We ran HSE06 hybrid DFT on neutral antisite titanium on the hafnium sublattice (Ti_Hf) in a sheet of TiHf3Se8 (periodic cell with 36 atoms) and found that its electron affinity is 5.1 eV. When Mo substituting for W (site 2 of 2) in TaNbW2S8 (P1) (1 in 4) is calculated with PBE+D3(BJ), the substitution energy is -0.2 eV. We ran SevenNet-l3i5+D3(BJ) (machine-learned potential) on iron-site manganese (Mn_Fe) in full-Heusler AlFe2Ta (No. 225) (substituted fraction x = 1/16) and found that its substitution energy is 0.3 eV. When orthorhombic In2BP3 (No. 44) is calculated with GGA-PBEsol, the density is 4.644 g/cm³, the mean distance to the nearest neighbour is 2.174 Å and the mean distance from P to its nearest neighbour is 2.023 Å. We ran PET-OMat-S (machine-learned potential) on AuPdSn2 (P-3m1) and found that its volume is 22 Å³ per atom. We ran SevenNet-l3i5 (machine-learned potential) on B substituting for C (next to 2 Hf and 4 Ta) in HfTa3C4 (Pm-3m) (1 in 16) and found that its substitution energy is 0.5 eV. We ran GGA-PBEsol on the orthorhombic ZnCdSe2(010) surface (No. 26) (14.4 Å thick film) and found that its surface energy is 0.3 J/m². Experimentally, SnS2 (P-3m1) has an ionisation energy of 6.54 eV. When a sheet of 4H-SnS2 (P63mc) (2 layers) is calculated with r2SCAN meta-GGA, the ionization energy is 7.0 eV. When the monoclinic Ni2GeSi(010) surface (No. 11) (6.8 Å thick film) is calculated with GGA-PBE, the mean distance to the nearest neighbour is 2.287 Å, the distance between the film's outermost nuclei is 5.302 Å and the shortest distance between two atoms is 2.255 Å. As measured, MnGe (P213) has a = 4.795 Å (B20 (FeSi type), X-ray powder diffraction). We ran DFT-LDA on cubic MnGe (No. 198) and found that its lattice constant a is 4.592 Å, its density is 8.752 g/cm³, its mean distance to the nearest neighbour is 2.329 Å and its shortest distance between two atoms is 2.329 Å. We ran GGA-PBEsol on the orthorhombic Sr3P4(010) surface (No. 43) (8.6 Å thick film) and found that its computed band gap is 1.0 eV. When the (110) surface of Rb2BrI (P4/mmm) (10.6 Å film) is calculated with GGA-PBEsol, the ionization energy is 5.7 eV.